Calculated properties

Cu2SnCl6 (R3) by r²SCAN+D3(BJ)-ATM+SOC -> volume 23 Å³ per atom
ordered Hf0.25Zr0.75GaSb (I4mm) by PET-MAD-S 1.6 (machine-learned potential) -> volume 22 Å³ per atom